Computed values

transition-state theory with Eckart tunneling on r2SCAN-D4//ωB97X-D3(BJ) gives the formation of Ru(OH)2F4 from RuOF4 and H2O via gas-phase addition (remark: not checked against measurements; spin-contaminated; needs a change of spin, so may be far slower; may be far slower at low pressure) a log10 of the high-pressure rate constant k∞ (cm³ molecule⁻¹ s⁻¹) on the triplet potential energy surface at T = 100 °C of -23.1, a log10 of the high-pressure rate constant k∞ (cm³ molecule⁻¹ s⁻¹) on the triplet potential energy surface at T = 200 °C of -20.8, a log10 of the high-pressure rate constant k∞ (cm³ molecule⁻¹ s⁻¹) on the triplet potential energy surface at T = 300 °C of -19.3 and a log10 of the high-pressure rate constant k∞ (cm³ molecule⁻¹ s⁻¹) on the triplet potential energy surface at T = 400 °C of -18.2.
transition-state theory with Eckart tunneling on PW6B95-D3(BJ)//ωB97X-D3(BJ) predicts that the homogeneous gas reaction in which Ga(CH3)3 and SiCl4 swap ligands to yield Ga(CH3)2Cl and SiCl3CH3 (remark: not checked against measurements) has a log₁₀[k∞(100 °C)/(cm³ molec⁻¹ s⁻¹)] of -29.4, a log₁₀[k∞(200 °C)/(cm³ molec⁻¹ s⁻¹)] of -26.4, a log₁₀[k∞(300 °C)/(cm³ molec⁻¹ s⁻¹)] of -24.3 and a log₁₀[k∞(400 °C)/(cm³ molec⁻¹ s⁻¹)] of -22.9.
transition-state theory with Eckart tunneling on PBE0-D3(BJ)//ωB97X-D3(BJ) predicts that the gas-phase reaction Mo(CO)5 + Si(NH2)4 → MoH(NHSi(NH2)3)(CO)5 (second reactant: a molecular model of an amino group; surface modeled: silicon nitride) (remark: not checked against measurements; the pair has a much lower bound form, so the molecule may stay on the site instead) has a log₁₀[k∞(100 °C)/(cm³ molec⁻¹ s⁻¹)] of -28.1, a log₁₀[k∞(200 °C)/(cm³ molec⁻¹ s⁻¹)] of -25.3, a log₁₀[k∞(300 °C)/(cm³ molec⁻¹ s⁻¹)] of -23.4 and a log₁₀[k∞(400 °C)/(cm³ molec⁻¹ s⁻¹)] of -22.1.
transition-state theory with Eckart tunneling on PBE0-D3(BJ)//ωB97X-D3(BJ) gives the gas-phase reaction Si(CH3)3(NHSi(CH3)3) + SiF(OSiH3)3 → SiF(CH3)3 + Si(CH3)3(NHSi(OSiH3)3) (second reactant: a molecular model of a fluoride; surface modeled: silica) (remark: not checked against measurements; part of the path wasn't followed, so the barrier may be higher) a log₁₀[k∞(100 °C)/(cm³ molec⁻¹ s⁻¹)] of -32.4, a log₁₀[k∞(200 °C)/(cm³ molec⁻¹ s⁻¹)] of -29.5, a log₁₀[k∞(300 °C)/(cm³ molec⁻¹ s⁻¹)] of -27.5 and a log₁₀[k∞(400 °C)/(cm³ molec⁻¹ s⁻¹)] of -26.1.
transition-state theory with Eckart tunneling on CCSD(T)//ωB97X-D3(BJ) gives the gas-phase conversion of TiBr4 to Ti(SiHCl2)Br3 via silylation by SiH2Cl2 with release of HBr (remark: not checked against measurements; its basis overbinds saddles with such heavy atoms, so the barrier is probably too low) a log₁₀[k∞(100 °C)/(cm³ molec⁻¹ s⁻¹)] of -41.9, a log₁₀[k∞(200 °C)/(cm³ molec⁻¹ s⁻¹)] of -36.0, a log₁₀[k∞(300 °C)/(cm³ molec⁻¹ s⁻¹)] of -32.1 and a log₁₀[k∞(400 °C)/(cm³ molec⁻¹ s⁻¹)] of -29.3.
transition-state theory with Eckart tunneling on PBE0-D3(BJ)//ωB97X-D3(BJ) gives the gas-phase abstraction reaction of TiF4 with SiH3 to give TiF3 and SiH3F (remark: not checked against measurements) a log₁₀[k∞(100 °C)/(cm³ molec⁻¹ s⁻¹)] of -15.9, a log₁₀[k∞(200 °C)/(cm³ molec⁻¹ s⁻¹)] of -15.2, a log₁₀[k∞(300 °C)/(cm³ molec⁻¹ s⁻¹)] of -14.6 and a log₁₀[k∞(400 °C)/(cm³ molec⁻¹ s⁻¹)] of -14.3.
transition-state theory with Eckart tunneling on ωB97M-V//ωB97X-D3(BJ) gives the gas-phase ligand exchange Ir(C2H4)2Cp + AlH3 → IrH(C2H4)2 + AlH2Cp (remark: not checked against measurements; one step's saddle wasn't found in DFT) a log₁₀[k∞(100 °C)/(cm³ molec⁻¹ s⁻¹)] of -22.4, a log₁₀[k∞(200 °C)/(cm³ molec⁻¹ s⁻¹)] of -19.2, a log₁₀[k∞(300 °C)/(cm³ molec⁻¹ s⁻¹)] of -17.8 and a log₁₀[k∞(400 °C)/(cm³ molec⁻¹ s⁻¹)] of -17.1.
transition-state theory with Eckart tunneling on ωB97M-V//ωB97X-D3(BJ) gives the gas-phase conversion of MoO2Br2 to MoO2(SiHCl2)Br via silylation by SiH2Cl2 with release of HBr (remark: not checked against measurements) a log₁₀[k∞(100 °C)/(cm³ molec⁻¹ s⁻¹)] of -38.1, a log₁₀[k∞(200 °C)/(cm³ molec⁻¹ s⁻¹)] of -33.1, a log₁₀[k∞(300 °C)/(cm³ molec⁻¹ s⁻¹)] of -29.8 and a log₁₀[k∞(400 °C)/(cm³ molec⁻¹ s⁻¹)] of -27.5.
transition-state theory with Eckart tunneling on r2SCAN-D4//ωB97X-D3(BJ) gives the gas-phase protolysis Ir(acac)(CO)2 + HCl → IrCl(CO)2 + Hacac (Hacac: acetylacetone (enol), acac: acetylacetonate) (remark: the same calculation in ωB97M-V missed its lab check on rates) a log₁₀[k∞(100 °C)/(cm³ molec⁻¹ s⁻¹)] of -22.0, a log₁₀[k∞(200 °C)/(cm³ molec⁻¹ s⁻¹)] of -20.1, a log₁₀[k∞(300 °C)/(cm³ molec⁻¹ s⁻¹)] of -18.8 and a log₁₀[k∞(400 °C)/(cm³ molec⁻¹ s⁻¹)] of -17.9.
transition-state theory with Eckart tunneling on ωB97M-V//ωB97X-D3(BJ) gives the gas-phase reaction MoCl5 + SiH(NH2)3 → MoHCl4 + SiCl(NH2)3 (second reactant: a molecular model of a hydride on nitride; surface modeled: silicon nitride) (remark: not checked against measurements; overstated, as the saddle lies below the reactants) a log₁₀[k∞(100 °C)/(cm³ molec⁻¹ s⁻¹)] of -15.2, a log₁₀[k∞(200 °C)/(cm³ molec⁻¹ s⁻¹)] of -15.3, a log₁₀[k∞(300 °C)/(cm³ molec⁻¹ s⁻¹)] of -15.4 and a log₁₀[k∞(400 °C)/(cm³ molec⁻¹ s⁻¹)] of -15.5.
transition-state theory with Eckart tunneling on ωB97M-V//ωB97X-D3(BJ) gives the gas-phase oxidative addition Rh(C2H4)Cp + H2 → RhH2(C2H4)Cp (remark: this method missed its lab check on rates; in ωB97M-V at 300 °C it's limited by collisions, so only an upper bound; overstated, as the saddle lies below the reactants; may be far slower at low pressure) a log₁₀[k∞(100 °C)/(cm³ molec⁻¹ s⁻¹)] of -8.8, a log₁₀[k∞(200 °C)/(cm³ molec⁻¹ s⁻¹)] of -8.8, a log₁₀[k∞(300 °C)/(cm³ molec⁻¹ s⁻¹)] of -8.7 and a log₁₀[k∞(400 °C)/(cm³ molec⁻¹ s⁻¹)] of -8.7.
transition-state theory with Eckart tunneling on PBE0-D3(BJ)//ωB97X-D3(BJ) gives the gas-phase conversion of ZnCl2 to Zn(SiHCl2)Cl via silylation by SiH2Cl2 with release of HCl (remark: not checked against measurements) a log₁₀[k∞(100 °C)/(cm³ molec⁻¹ s⁻¹)] of -33.4, a log₁₀[k∞(200 °C)/(cm³ molec⁻¹ s⁻¹)] of -29.1, a log₁₀[k∞(300 °C)/(cm³ molec⁻¹ s⁻¹)] of -26.3 and a log₁₀[k∞(400 °C)/(cm³ molec⁻¹ s⁻¹)] of -24.2.
transition-state theory with Eckart tunneling on CCSD(T)//ωB97X-D3(BJ) predicts that the homogeneous gas reaction in which CrO2Cl2 and BH3 swap ligands to yield CrH(O)2Cl and BH2Cl (remark: not checked against measurements; overstated, as the saddle lies below the reactants; its basis overbinds saddles with such heavy atoms, so the barrier is probably too low) has a log₁₀[k∞(100 °C)/(cm³ molec⁻¹ s⁻¹)] of -11.9, a log₁₀[k∞(200 °C)/(cm³ molec⁻¹ s⁻¹)] of -12.1, a log₁₀[k∞(300 °C)/(cm³ molec⁻¹ s⁻¹)] of -12.2 and a log₁₀[k∞(400 °C)/(cm³ molec⁻¹ s⁻¹)] of -12.3.
transition-state theory with Eckart tunneling on ωB97M-V//ωB97X-D3(BJ) (ωB97X-V for some structures) predicts that the gas-phase ligand exchange Ru(acac)2(CO)2 + SiH2Cl2 → Ru(acac)Cl(CO)2 + SiH2ClOC(CH3)(CHC(CH3)(O)) (acac: acetylacetonate) (remark: not checked against measurements) has a log₁₀[k∞(100 °C)/(cm³ molec⁻¹ s⁻¹)] of -26.6, a log₁₀[k∞(200 °C)/(cm³ molec⁻¹ s⁻¹)] of -24.2, a log₁₀[k∞(300 °C)/(cm³ molec⁻¹ s⁻¹)] of -22.7 and a log₁₀[k∞(400 °C)/(cm³ molec⁻¹ s⁻¹)] of -21.6.
transition-state theory with Eckart tunneling on ωB97M-V//ωB97X-D3(BJ) predicts that the gas-phase abstraction SiH2(CH3)2 + OH → SiH(CH3)2 + H2O (remark: overstated, as the saddle lies below the reactants) has a log₁₀[k∞(100 °C)/(cm³ molec⁻¹ s⁻¹)] of -10.7, a log₁₀[k∞(200 °C)/(cm³ molec⁻¹ s⁻¹)] of -10.8, a log₁₀[k∞(300 °C)/(cm³ molec⁻¹ s⁻¹)] of -10.9 and a log₁₀[k∞(400 °C)/(cm³ molec⁻¹ s⁻¹)] of -10.9.
transition-state theory with Eckart tunneling on ωB97M-V//ωB97X-D3(BJ) gives the gas-phase reaction HfCpCl3 + cyclo[NHSiH2NHSiH2] → Hf(cyclo[NSiH2NHSiH2])CpCl2 + HCl (second reactant: a molecular model of a silazane ring of two Si; surface modeled: silicon nitride) (remark: not checked against measurements; a structure keeps a stray imaginary mode; a lower saddle may exist) a log₁₀[k∞(100 °C)/(cm³ molec⁻¹ s⁻¹)] of -23.1, a log₁₀[k∞(200 °C)/(cm³ molec⁻¹ s⁻¹)] of -21.6, a log₁₀[k∞(300 °C)/(cm³ molec⁻¹ s⁻¹)] of -20.5 and a log₁₀[k∞(400 °C)/(cm³ molec⁻¹ s⁻¹)] of -19.8.
transition-state theory with Eckart tunneling on PBE0-D3(BJ)//ωB97X-D3(BJ) gives the gas-phase ligand exchange Cu(Me-amd) + AlCl3 → CuCl + Al(Me-amd)Cl2 (Me-amd: N,N'-dimethylacetamidinate) (remark: not checked against measurements; in ωB97M-V at 300 °C it's limited by collisions, so only an upper bound; overstated, as the saddle lies below the reactants; the pair may be trapped as a complex) a log₁₀[k∞(100 °C)/(cm³ molec⁻¹ s⁻¹)] of -9.6, a log₁₀[k∞(200 °C)/(cm³ molec⁻¹ s⁻¹)] of -9.5, a log₁₀[k∞(300 °C)/(cm³ molec⁻¹ s⁻¹)] of -9.5 and a log₁₀[k∞(400 °C)/(cm³ molec⁻¹ s⁻¹)] of -9.5.
transition-state theory with Eckart tunneling on PBE0-D3(BJ)//ωB97X-D3(BJ) predicts that the formation of Ta((CH3)3CNH)(N(CH3)2)3(CH3O) from Ta((CH3)3CN)(N(CH3)2)3 and CH3OH in the gas phase (remark: not checked against measurements; may be far slower at low pressure) has a log₁₀[k∞(100 °C)/(cm³ molec⁻¹ s⁻¹)] of -15.2, a log₁₀[k∞(200 °C)/(cm³ molec⁻¹ s⁻¹)] of -15.1, a log₁₀[k∞(300 °C)/(cm³ molec⁻¹ s⁻¹)] of -14.9 and a log₁₀[k∞(400 °C)/(cm³ molec⁻¹ s⁻¹)] of -14.8.
transition-state theory with Eckart tunneling on PW6B95-D3(BJ)//ωB97X-D3(BJ) gives Pt(CH2CHCH2)2 + HCOOH → Pt(CH2CHCH2)(HCOO) + CH3CHCH2 (gas-phase protonolysis) (remark: the same calculation in ωB97M-V missed its lab check on rates; part of the path wasn't followed, so the barrier may be higher) a log₁₀[k∞(100 °C)/(cm³ molec⁻¹ s⁻¹)] of -22.3, a log₁₀[k∞(200 °C)/(cm³ molec⁻¹ s⁻¹)] of -20.8, a log₁₀[k∞(300 °C)/(cm³ molec⁻¹ s⁻¹)] of -19.7 and a log₁₀[k∞(400 °C)/(cm³ molec⁻¹ s⁻¹)] of -18.9.
transition-state theory with Eckart tunneling on CCSD(T)//ωB97X-D3(BJ) predicts that WO2Cl2 + HCOOH → WO2(HCOO)Cl + HCl (gas-phase protonolysis) (remark: the same calculation in ωB97M-V missed its lab check on rates; a lower saddle may exist; its basis overbinds saddles with such heavy atoms, so the barrier is probably too low) has a log₁₀[k∞(100 °C)/(cm³ molec⁻¹ s⁻¹)] of -18.4, a log₁₀[k∞(200 °C)/(cm³ molec⁻¹ s⁻¹)] of -17.5, a log₁₀[k∞(300 °C)/(cm³ molec⁻¹ s⁻¹)] of -16.9 and a log₁₀[k∞(400 °C)/(cm³ molec⁻¹ s⁻¹)] of -16.4.
transition-state theory with Eckart tunneling on r2SCAN-D4//ωB97X-D3(BJ) predicts that the gas-phase protolysis MoCl4 + (CH3)3CNH2 → Mo((CH3)3CNH)Cl3 + HCl (remark: the same calculation in ωB97M-V missed its lab check on rates) has a log₁₀[k∞(100 °C)/(cm³ molec⁻¹ s⁻¹)] of -19.0, a log₁₀[k∞(200 °C)/(cm³ molec⁻¹ s⁻¹)] of -18.1, a log₁₀[k∞(300 °C)/(cm³ molec⁻¹ s⁻¹)] of -17.5 and a log₁₀[k∞(400 °C)/(cm³ molec⁻¹ s⁻¹)] of -17.0.
transition-state theory with Eckart tunneling on ωB97M-V//ωB97X-D3(BJ) predicts that the gas-phase ligand exchange Ir(acac)(CO)2 + AlH3 → IrH(CO)2 + AlH2(acac) (acac: acetylacetonate) (remark: not checked against measurements; in ωB97M-V at 300 °C it's limited by collisions, so only an upper bound; part of the path wasn't followed, so the barrier may be higher; overstated, as the saddle lies below the reactants) has a log₁₀[k∞(100 °C)/(cm³ molec⁻¹ s⁻¹)] of -9.4, a log₁₀[k∞(200 °C)/(cm³ molec⁻¹ s⁻¹)] of -9.3, a log₁₀[k∞(300 °C)/(cm³ molec⁻¹ s⁻¹)] of -9.4 and a log₁₀[k∞(400 °C)/(cm³ molec⁻¹ s⁻¹)] of -9.7.
transition-state theory with Eckart tunneling on ωB97M-V//ωB97X-D3(BJ) gives gas-phase protolytic ligand exchange between RhCl(CO)2 and (CH3)2NNH2 forming Rh(CH3N(CH3)NH)(CO)2 and HCl (remark: this method missed its lab check on rates; overstated, as the saddle lies below the reactants; the pair may be trapped as a complex) a log₁₀[k∞(100 °C)/(cm³ molec⁻¹ s⁻¹)] of -10.5, a log₁₀[k∞(200 °C)/(cm³ molec⁻¹ s⁻¹)] of -11.5, a log₁₀[k∞(300 °C)/(cm³ molec⁻¹ s⁻¹)] of -12.4 and a log₁₀[k∞(400 °C)/(cm³ molec⁻¹ s⁻¹)] of -12.9.
transition-state theory with Eckart tunneling on PBE0-D3(BJ)//ωB97X-D3(BJ) gives the homogeneous gas reaction in which RhCl(PF3)2 and Al(CH3)3 swap ligands to yield Rh(CH3)(PF3)2 and Al(CH3)2Cl (remark: not checked against measurements; in ωB97M-V at 300 °C it's limited by collisions, so only an upper bound; overstated, as the saddle lies below the reactants; the pair may be trapped as a complex) a log₁₀[k∞(100 °C)/(cm³ molec⁻¹ s⁻¹)] of -9.5, a log₁₀[k∞(200 °C)/(cm³ molec⁻¹ s⁻¹)] of -9.5, a log₁₀[k∞(300 °C)/(cm³ molec⁻¹ s⁻¹)] of -9.4 and a log₁₀[k∞(400 °C)/(cm³ molec⁻¹ s⁻¹)] of -9.4.
transition-state theory with Eckart tunneling on PBE0-D3(BJ)//ωB97X-D3(BJ) gives the gas-phase abstraction reaction of ZrCl4 with SiCl3 to give ZrCl3 and SiCl4 (remark: not checked against measurements) a log₁₀[k∞(100 °C)/(cm³ molec⁻¹ s⁻¹)] of -17.2, a log₁₀[k∞(200 °C)/(cm³ molec⁻¹ s⁻¹)] of -16.7, a log₁₀[k∞(300 °C)/(cm³ molec⁻¹ s⁻¹)] of -16.3 and a log₁₀[k∞(400 °C)/(cm³ molec⁻¹ s⁻¹)] of -16.1.
transition-state theory with Eckart tunneling on r2SCAN-D4//ωB97X-D3(BJ) gives RuCl2(CO)2 + HCl → RuHCl3(CO)2 (gas phase, oxidative addition) (remark: the same calculation in ωB97M-V missed its lab check on rates; may be far slower at low pressure) a log₁₀[k∞(100 °C)/(cm³ molec⁻¹ s⁻¹)] of -21.6, a log₁₀[k∞(200 °C)/(cm³ molec⁻¹ s⁻¹)] of -19.8, a log₁₀[k∞(300 °C)/(cm³ molec⁻¹ s⁻¹)] of -18.6 and a log₁₀[k∞(400 °C)/(cm³ molec⁻¹ s⁻¹)] of -17.7.
transition-state theory with Eckart tunneling on PW6B95-D3(BJ)//ωB97X-D3(BJ) gives the gas-phase protolysis Co(tmeda)Cl2 + HI → Co(tmeda)ClI + HCl (tmeda: tetramethylethylenediamine) (remark: the same calculation in ωB97M-V missed its lab check on rates) a log₁₀[k∞(100 °C)/(cm³ molec⁻¹ s⁻¹)] of -13.7, a log₁₀[k∞(200 °C)/(cm³ molec⁻¹ s⁻¹)] of -13.8, a log₁₀[k∞(300 °C)/(cm³ molec⁻¹ s⁻¹)] of -13.8 and a log₁₀[k∞(400 °C)/(cm³ molec⁻¹ s⁻¹)] of -13.7.
transition-state theory with Eckart tunneling on ωB97M-V//ωB97X-D3(BJ) predicts that Cu(acac)2 + AlH3 → CuH(acac) + AlH2(acac) (ligand exchange, gas phase) (acac: acetylacetonate) (remark: not checked against measurements; in ωB97M-V at 300 °C it's limited by collisions, so only an upper bound; a far lower saddle may exist; overstated, as the saddle lies below the reactants) has a log₁₀[k∞(100 °C)/(cm³ molec⁻¹ s⁻¹)] of -9.4, a log₁₀[k∞(200 °C)/(cm³ molec⁻¹ s⁻¹)] of -9.3, a log₁₀[k∞(300 °C)/(cm³ molec⁻¹ s⁻¹)] of -9.3 and a log₁₀[k∞(400 °C)/(cm³ molec⁻¹ s⁻¹)] of -9.2.
transition-state theory with Eckart tunneling on PW6B95-D3(BJ)//ωB97X-D3(BJ) predicts that the gas-phase protolysis Ir(acac)3 + HCl → Ir(acac)2Cl + Hacac (Hacac: acetylacetone (enol), acac: acetylacetonate) (remark: the same calculation in ωB97M-V missed its lab check on rates) has a log₁₀[k∞(100 °C)/(cm³ molec⁻¹ s⁻¹)] of -29.0, a log₁₀[k∞(200 °C)/(cm³ molec⁻¹ s⁻¹)] of -25.6, a log₁₀[k∞(300 °C)/(cm³ molec⁻¹ s⁻¹)] of -23.3 and a log₁₀[k∞(400 °C)/(cm³ molec⁻¹ s⁻¹)] of -21.7.
transition-state theory with Eckart tunneling on PW6B95-D3(BJ)//ωB97X-D3(BJ) gives the gas-phase reaction HN(CH3)2 + Si(NH2)(OSiH3)3 → NH3 + Si(OSiH3)3(N(CH3)2) (second reactant: a molecular model of an amino group on oxide; surface modeled: silicon oxynitride) (remark: not checked against measurements; part of the path wasn't followed, so the barrier may be higher) a log₁₀[k∞(100 °C)/(cm³ molec⁻¹ s⁻¹)] of -29.3, a log₁₀[k∞(200 °C)/(cm³ molec⁻¹ s⁻¹)] of -26.8, a log₁₀[k∞(300 °C)/(cm³ molec⁻¹ s⁻¹)] of -25.0 and a log₁₀[k∞(400 °C)/(cm³ molec⁻¹ s⁻¹)] of -23.7.
transition-state theory with Eckart tunneling on PBE0-D3(BJ)//ωB97X-D3(BJ) gives the gas-phase reaction MoCl5 + Si(OH)(OSiH3)3 → Mo(OH)Cl4 + SiCl(OSiH3)3 (second reactant: a molecular model of a lone silanol; surface modeled: silica) (remark: not checked against measurements) a log₁₀[k∞(100 °C)/(cm³ molec⁻¹ s⁻¹)] of -23.7, a log₁₀[k∞(200 °C)/(cm³ molec⁻¹ s⁻¹)] of -22.5, a log₁₀[k∞(300 °C)/(cm³ molec⁻¹ s⁻¹)] of -21.6 and a log₁₀[k∞(400 °C)/(cm³ molec⁻¹ s⁻¹)] of -21.0.
transition-state theory with Eckart tunneling on PW6B95-D3(BJ)//ωB97X-D3(BJ) gives the gas-phase reaction MoCl5 + Si(OH)(CH3)(OSiH3)2 → Mo(OSi(CH3)(OSiH3)2)Cl4 + HCl (second reactant: a molecular model of a silanol beside a methyl; surface modeled: a low-k organosilicate) (remark: not checked against measurements; overstated, as the saddle lies below the reactants) a log₁₀[k∞(100 °C)/(cm³ molec⁻¹ s⁻¹)] of -15.7, a log₁₀[k∞(200 °C)/(cm³ molec⁻¹ s⁻¹)] of -16.0, a log₁₀[k∞(300 °C)/(cm³ molec⁻¹ s⁻¹)] of -16.1 and a log₁₀[k∞(400 °C)/(cm³ molec⁻¹ s⁻¹)] of -16.2.